First-principles data

the reaction Ru(Me-amd)* + O* → Ru(CH3NC(CH3)NCH2)* + OH* on Ru(10-15) (Me-amd: N,N'-dimethylacetamidinate) was studied in RPBE//rev-vdW-DF2 (remark: this method puts whole depositions too far uphill), where its reaction energy relative to isolated adsorbed species, without coadsorbate interactions equals -0.07 eV.
Within r²SCAN+rVV10//rev-vdW-DF2, the reaction PhMe* + O* → cyclo[C(CH2)CHCHCHCHCH]* + OH* on Mo(110) (remark: not checked against measurements) is found to have a reaction energy relative to isolated adsorbed species, without coadsorbate interactions of 0.25 eV.